Simulation summary

SiO2 (amorphous, OH surface density 4.1/nm²), etch step (*O)2Si(OH)2 + HF(g) → (*O)SiF(OH)2 + *OH (HF breaking the Si-O back bond; once the site has reacted with 1 H2O), at the Si that starts bonded to O at 1.61, O at 1.63, O at 1.63 and O at 1.63 Å, whose 1.63 Å bond breaks, 1.45 nm² cell by transition-state theory on RPBE//r2SCAN+rVV10 (remark: r2SCAN+rVV10 missed its lab check on barriers; one patch of a glass that a learned potential made; one site of one small amorphous model; the surface is metastable, as it has a lower form) => log10 of the rate of passage through the TS in s⁻¹ per free site from the gas-phase reactant at 1 Torr and 25 °C -17.6, log10 of the rate of passage through the TS in s⁻¹ per free site from the gas-phase reactant at 1 Torr and 250 °C -9.2, log10 of the rate of passage through the TS in s⁻¹ per free site from the gas-phase reactant at 1 Torr and 600 °C -4.7, log base 10 of the per-second reaction rate constant of the adsorbed species at 25 °C -11.4, log base 10 of the per-second reaction rate constant of the adsorbed species at 250 °C -1.4
amorphous TiO2 with 4.1 OH per 100 Å² of surface, reaction O-H* + Ru(EtCp)2 → O-Ru(EtCp)* + EtCpH (Ru(EtCp)2 = bis(ethylcyclopentadienyl)ruthenium) at a full inhibitor layer of bis(dimethylamino)dimethylsilane (bound by SiMe2(NMe2)2 + H* → SiC4H12N* + C2H7N; 2.0 per nm²), less one molecule per cell,, 1.46 nm² cell by rev-vdW-DF2//r2SCAN+rVV10 (remark: not checked against measurements; from a constrained structure, not a true saddle; one patch of a glass that a learned potential made) => transition-state energy relative to the separated reactants 0.29 eV, activation barrier relative to the adsorbed state 1.19 eV, TS energy on the inhibited surface relative to that on the uninhibited surface, each at its best site -0.17 eV
a-InGaZnO4 cooled at a rate of 270 × 10¹² K/s, O atom (bonded to 2 In and 1 Ga; 3.37 Å from the defect) at interstitial H (charge -1; as H on metal; nearest metals Zn at 1.6 Å, In at 1.8 Å, Zn at 3.0 Å, Ga at 3.2 Å and In at 3.3 Å) by LAK on r2SCAN geometries (remark: such values missed their lab check; a learned potential made the glass; usually not the lowest form at this charge; includes a lasting rearrangement of the glass) => ¹⁷O quadrupole coupling C_Q (eQV_zz/h) 5.44 MHz
gas-phase reaction In(guan)3 → In(guan)2 + guan, guan: N,N'-diisopropyl-2-dimethylamidoguanidinato by a collision-limit estimate on r2SCAN-D4//PBE0-D3(BJ) (remark: not checked against measurements) => log10 of an upper bound on the high-pressure rate constant in s⁻¹ at 200 °C -9.9, log10 of an upper bound on the high-pressure rate constant in s⁻¹ at 300 °C -4.2, log10 of an upper bound on the high-pressure rate constant in s⁻¹ at 400 °C -0.2
gas-phase reaction IrF5 + NH3 → IrF4(NH2) + HF by ωB97M(2)//PBE0-D3(BJ) (remark: not checked against measurements; a ground state's spin is unsure) => ΔH_rxn at 298 K -147.5 kJ mol⁻¹
amorphous HfO2 with 6.7 OH per 100 Å² of surface, reaction O-H* + Hf(NMe2)4 → O-Hf(NMe2)3* + HNMe2 (Hf(NMe2)4 = tetrakis(dimethylamido)hafnium) at a full inhibitor layer of pivalic acid (bound by tBuCOOH + OH* → C5H9O2* + H2O; 3.3 per nm²), 1.19 nm² cell by optB88-vdW//r2SCAN+rVV10 (remark: not checked against measurements; a surface atom is drawn up, over an unknown barrier; an unconfirmed saddle; one patch of a glass that a learned potential made) => transition-state energy relative to the separated reactants 1.52 eV, activation barrier relative to the adsorbed state 2.39 eV, TS energy on the inhibited surface relative to that on the uninhibited surface, each at its best site 3.54 eV
ZrO2 with the monoclinic P21/c structure and 12.5% cationic substitution by Ce, clamped to the polar phase's (001) plane at +2% biaxial strain, in its own lowest orientation, one quasi-random Zr28Ce4O64 cell by r2SCAN+rVV10 => average QTAIM atomic charge of Ce 2.41 e, average QTAIM atomic charge of Zr 2.68 e, average QTAIM atomic charge of O -1.32 e
H-saturated 4H-SiC(0001), neutral N atom on C's site, 0.98 nm² cell by r2SCAN+rVV10 => average bond length between N in the second atomic layer and its host neighbors 1.90 Å, mean length of the N atom's bonds to the host (in the fourth atomic layer) 1.91 Å, average N–host bond length for N in the sixth atomic layer 1.92 Å